Simulation summary

* ordered BeAl0.5Ga0.5SiN3 [P1]: r²SCAN density 3.849 g/cm³, mean distance to the nearest neighbour 1.767 Å, lattice constant a 5.139 Å, lattice constant b 5.141 Å, lattice constant c 5.637 Å, mean distance from Al to its 4 nearest neighbours 1.876 Å
* Zr6Al2P [P-62m], (10-10) surface, 19.5 Å film: r²SCAN work function 3.75 eV
* Ba5V5O14 [P-3m1], C substituting for O (2-fold site), 1 in 14: r²SCAN substitution energy 6.29 eV
* YScCu2O4 [P-3m1]: DFT-LDA electron effective mass 0.95 m_e
* Gd2O3 [Ia-3], P substituting for O, 1 in 24: HSE calculated gap between filled and empty levels 1.803 eV, net spin moment of the cell 113 μB, largest spin moment on one atom 6.943 μB
* Ca2PtGe2 [C2/m], point defect V(Pt)⁰, 30-atom supercell, elemental reference states: HSE (remark: doubtful: it includes the strain energy of another functional's geometry) formation energy 2.72 eV
* CsMg2Zn2As3 [Pmmm], neutral As interstitial, 32-atom cell: HSE calculated gap between filled and empty levels 0.000 eV
* BaMnAs2O8(100) surface [C2/m], 12.1 Å thick film: r²SCAN+rVV10 (remark: not the ground state) electron affinity 6.15 eV
* YGa2Sb [P4/mmm], point defect V(Y)⁰, 32-atom supercell: r²SCAN density of states within about 0.4 eV of the Fermi level 0.429 states/eV per atom
* Zr6PtPd [I4/mmm], (100) surface, 4.7 Å film: r²SCAN (remark: doubtful) density of states within about 0.2 eV of the Fermi level 0.919 states/eV per atom
* Sr7Ag3 [P63mc], point defect Li(Ag), 8.33% Li-doped: r²SCAN density of states within about 0.4 eV of the Fermi level 0.860 states/eV per atom
* SrSc4Ni5(110) surface [P4/mmm], 4.5 Å thick film: r²SCAN+rVV10 surface energy 1.26 J/m2
* Ag5Cu3 [C2/m], point defect Mn(Cu) (12-fold site), 1 out of 9: HSE (remark: doubtful) density of states within about 0.4 eV of the Fermi level 0.220 states/eV per atom
* Hf2ZrVN4 [R3m]: r²SCAN formation energy -1.68 eV/atom
* Sr3PtPd8 [C2/m], neutral Sr vacancy (16-fold site), 36-atom cell, from the pure elements: GGA-PBEsol formation energy 3.24 eV
* EuPtGe [P213]: HISS density of states within about 0.4 eV of the Fermi level 0.201 states/eV per atom, spin polarisation near the Fermi level 4.49 %, largest spin moment on one atom 6.962 μB